Q: What does r2SCAN meta-GGA give for a neutral palladium vacancy (V_Pd) in Pd3Te8 (R-3) (33-atom cell)?
A: The average outward breathing displacement of the defect's nearest neighbours is 0.028 Å and the largest displacement of a host atom is 0.066 Å.

Task: estimate the r2SCAN meta-GGA result for HfP2S6 (Fdd2).
Answer: lattice parameter a 8.007 Å, cell parameter along the b axis 11.47 Å and c lattice constant 21.72 Å

Q: What does vdW-DF3-opt2 give for Nb substituting for Hf in BaPbHf2O6 (Amm2) (1 in 6)?
A: The calculated maximum gap around the Fermi energy is 3.080 eV and the calculated ε(lowest unoccupied) − ε(highest occupied) is 0.000 eV.

Q: What does MS2 give for a neutral silver-on-aluminum antisite defect (Ag_Al) (12-fold site) in YAg4Al8 (C2/m) (26-atom cell, from the pure elements) (remark: doubtful: it includes the strain energy of another functional's geometry)?
A: The E_f is -0.47 eV.

Q: What does r2SCAN meta-GGA give for a neutral F vacancy (site 2 of 2) in a sheet of ReOF2 (32-atom cell, from the pure elements) (remark: doubtful)?
A: The E_f is 3.93 eV.

Task: estimate the PET-MAD-S 1.6 (machine-learned potential) result for In3GaAs2Sb2 (Fmm2).
Answer: formation energy -0.28 eV/atom

Task: estimate the mBEEF result for YZrPSe (11-20) (R3m) (7.5 Å film).
Answer: calculated energy band gap 0.00 eV

Q: What does r2SCAN+SOC give for neutral interstitial silicon (Si_i) in Ge5Si4C (Cm) (30-atom cell, from the pure elements) (remark: doubtful: it includes the strain energy of another functional's geometry)?
A: The E_f is -1.14 eV.